{"compound": "α-quartz BeF2", "space_group": "P3121", "system": "Ga substituting for Be, 1 in 9", "method": "PBEsol", "net spin moment of the cell [μB]": 1, "largest spin moment on one atom [μB]": 0.360}
{"compound": "hexagonal Cs2Mg2Br3I3", "space_group": "No. 187", "system": "Ag(Mg), substituted fraction x = 1/6", "method": "r²SCAN", "net spin moment of the cell [μB]": 1, "largest spin moment on one atom [μB]": 0.188}
{"compound": "trigonal YGa2N3", "space_group": "No. 156", "system": "V(Ga)^{0} (site 1 of 2), simulation box of 24 atoms", "method": "r²SCAN", "net spin moment of the cell [μB]": 3, "largest spin moment on one atom [μB]": 0.640}
{"compound": "monoclinic SiO2", "space_group": "No. 5", "system": "Cu(i)^{0}, simulation box of 36 atoms", "method": "PBEsol", "net spin moment of the cell [μB]": 1, "largest spin moment on one atom [μB]": 0.251}